First-principles data

According to DFT (PBEsol), Sr<sub>2</sub>HfTiO<sub>6</sub> (P4/mmm) (at 4 GPa) has an effective mass of electrons of 0.59 m₀.

At the DFT (PBEsol) level, Al8P3As5 (Pm) (-3.6% uniaxial strain along [001], other dimensions held) shows an effective mass of electrons of 0.31 m₀.

At the r2SCAN meta-GGA level, HfZrSe<sub>4</sub> (P2<sub>1</sub>/m) shows an effective mass of electrons of 0.38 m₀.

According to DFT (PBE), monoclinic dirubidium molybdate (+3% uniaxial strain along [100], other dimensions held) (remark: doubtful) has an effective mass of electrons of 2.00 m₀.